Computed values

With r2SCAN+rVV10, we obtain for the SiCl<sub>4</sub>/GaP(110) adsorption system with a bare substrate (associative (non-dissociative) adsorption at 0.80 nm⁻²) (remark: at best metastable, as a reacted form is lower in r2SCAN+rVV10) a net Bader charge of the adsorbate of -0.01 e and a shift in the local vacuum level above the surface upon adsorption of -0.39 eV.